DFT results

| Formula | Method | n-type SBH [eV] |
|---|---|---|
| rock salt-type BaO(110) with a Ta(110) overlayer | r2SCAN+rVV10 with HSE06 band edges | -0.06 |